Compound & Space group & Case & Functional & Result & observed \\
\hline
ZrICl & No. 12 & two-dimensional structure, 1-layer & HSE06+D3 & calculated smallest valence-to-conduction band gap at the same k-point 1.294 eV & - \\
calcium metagermanate perovskite & No. 62 & - & SCAN+rVV10 & calculated smallest valence-to-conduction band gap at the same k-point 2.897 eV & - \\
Cd2Zn3S5 & No. 5 & - & HSE06 & calculated smallest valence-to-conduction band gap at the same k-point 2.689 eV & - \\
Ga5AlN3Sb3 & No. 8 & (010) surface plane, film thickness 11.1 Å & r2SCAN & calculated smallest valence-to-conduction band gap at the same k-point 1.430 eV & - \\
Ba2Ag2S2Se & No. 12 & (001) surface plane, film thickness 17.8 Å & HSE06 & calculated smallest valence-to-conduction band gap at the same k-point 2.074 eV & - \\
MgS2 & No. 205 & - & PBEsol+D3 & calculated smallest valence-to-conduction band gap at the same k-point 2.618 eV & - \\
Ga2S3 & Cm & - & HSEsol & calculated smallest valence-to-conduction band gap at the same k-point 2.498 eV & Ga2S3 (Cc): band gap 2.8 eV \\
TlO3Cl & R3m & (11-20) surface, 8.9 Å film & HSE06 & calculated smallest valence-to-conduction band gap at the same k-point 5.371 eV & - \\
BaCaS2 & P63/mmc & (11-20) surface, 10.4 Å film & PBEsol & calculated smallest valence-to-conduction band gap at the same k-point 2.116 eV & - \\
CsRbTlSb & No. 44 & (100) surface plane, film thickness 4.6 Å & HISS & calculated smallest valence-to-conduction band gap at the same k-point 1.187 eV & - \\
Bi2S2Se & Immm & (010) surface, 5.5 Å film & HSE06 & calculated smallest valence-to-conduction band gap at the same k-point 1.951 eV & - \\
BeZnSn2As4 & No. 82 & (100) surface plane, film thickness 5.7 Å & HISS+SOC & calculated smallest valence-to-conduction band gap at the same k-point 1.474 eV & - \\
GaSF & Pnnm & sheet, 3 layers & HISS & calculated smallest valence-to-conduction band gap at the same k-point 5.445 eV; harmonic average of the effective mass of holes over crystal directions 0.720 mₑ & - \\
SrGeF & - & slab model of the (11-20) surface, ~8 Å thick, indexed on the ordered crystal's axes, outermost Ge replaced by Sn & BLYP & calculated smallest valence-to-conduction band gap at the same k-point 0.392 eV & - \\
In2Ga3As2Sb3 & No. 44 & (100) surface plane, film thickness 8.6 Å & HSE06 & calculated smallest valence-to-conduction band gap at the same k-point 1.000 eV & - \\
AgHg2AlS4 & I-42m & (100) surface, 14.4 Å film & HISS & calculated smallest valence-to-conduction band gap at the same k-point 2.569 eV & - \\
Ga3Al2As4Sb & No. 8 & (010) surface plane, film thickness 4.1 Å & PBEsol & calculated smallest valence-to-conduction band gap at the same k-point 1.668 eV & - \\
ZnAs2 & P21/c & (001) surface, 3.9 Å film & PBEsol & calculated smallest valence-to-conduction band gap at the same k-point 0.722 eV & bulk ZnAs2 (P21/c): band gap 0.92 eV \\
RbBeF3 & No. 19 & (001) surface plane, film thickness 12.5 Å & PBEsol & calculated smallest valence-to-conduction band gap at the same k-point 6.621 eV & - \\
Hg2SeTe & Pmn21 & (100) surface, 9.0 Å film & PBEsol & calculated smallest valence-to-conduction band gap at the same k-point 0.587 eV & - \\
Mo2SeTe3 & No. 10 & - & r2SCAN & calculated smallest valence-to-conduction band gap at the same k-point 1.023 eV & - \\
KCO2H & No. 63 & - & HSE06 & calculated smallest valence-to-conduction band gap at the same k-point 6.217 eV & - \\
BaV2O6 (barium metavanadate) & No. 14 & (010) surface plane, film thickness 10.6 Å & HSE06 & calculated smallest valence-to-conduction band gap at the same k-point 3.553 eV & - \\
BaIrAlO6 & No. 149 & (11-20) surface plane, film thickness 5.1 Å & HSEsol & calculated smallest valence-to-conduction band gap at the same k-point 2.154 eV & - \\